Formula & Space group & Case & Theory & Remark & Result \\
\hline
Mg3RhCu2 & - & (110) film, about 9 Å thick, with In for the outermost Mg & WC & - & vacuum work function 4.39 eV \\
PbS₂ & No. 205 & (110) surface plane, 9.7 Å film & HSE06 & - & calculated Eg (direct) 2.065 eV \\
VWMoMn & No. 216 & neutral tungsten on the manganese site, 32-atom cell & PBEsol+DMFT & - & largest lasting magnetic moment of any d shell in the paramagnetic regime 0.250 Bohr magnetons; largest instantaneous d-electron local moment 1.990 Bohr magnetons \\
MnIr₂Al₄ & No. 166 & - & r²SCAN & - & formation enthalpy -0.85 eV per atom \\
ScMoO₄F & No. 12 & (001) surface plane, 14.8 Å film & PET-OMAD-S (machine-learned potential) & - & γ_surf 0.35 J m⁻² \\
YScIn₄N₆ & No. 12 & - & GGA-PBEsol & - & volume per atom 12.7 Å³/atom \\
NbW₄Mo₅ & No. 123 & (101) surface plane, 9.3 Å film & HSE06 & - & vacuum work function 3.78 eV \\
Ta₂NbRu & No. 225 & neutral tantalum vacancy, 32-atom cell & MVS & - & density of states within about 0.4 eV of the Fermi energy 0.732 states/eV per atom \\
CdHg₂Zn₂Te₅ & No. 119 & (100) surface plane, 8.9 Å film & HSE06 & - & calculated band gap Eg 1.67 eV \\
MgGdAg & P-62m & - & BEEF-vdW & not the ground state & density of states within about 0.2 eV of the Fermi energy 1.218 states/eV per atom; spin polarization around the Fermi energy -20.15 %; largest local magnetic moment (spin contribution) 6.827 Bohr magnetons \\
Ca₄IrO₆ & No. 167 & niobium replacing iridium, 1 in 4 & r²SCAN+rVV10 & - & substitution energy -6.71 eV \\
Ba4In2TeSe7 & P1 & - & r²SCAN & doubtful: the cell and its end members may not have kept one structure & excess enthalpy over a mechanical mixture of P21/m Ba₂InTe₄ and P21/m Ba₂InSe₄ -6.462 meV atom⁻¹ \\
Fe₅Al₆ & No. 12 & ruthenium replacing iron (8-fold site), 1 in 15 & GGA-PBEsol & - & density of states within about 0.4 eV of the Fermi energy 0.828 states/eV per atom; spin polarization around the Fermi energy -41.86 %; cell spin magnetic moment 12.35 Bohr magnetons; largest local magnetic moment (spin contribution) 1.825 Bohr magnetons \\
Zn₄S₂SeTe & No. 82 & neutral sulfur on the selenium site, 32-atom cell, from the pure elements & optB88-vdW & doubtful: it includes the strain energy of another functional's geometry & E_f -0.59 eV \\
Ta₃Mo₃CN₃ & No. 99 & vanadium replacing molybdenum (next to 2 N), 1 in 12 & r²SCAN+SOC & - & density of states within about 0.4 eV of the Fermi energy 0.412 states/eV per atom \\
CuAl2Se3I & Cm & - & r²SCAN & - & effective mass of electrons 0.21 m0 \\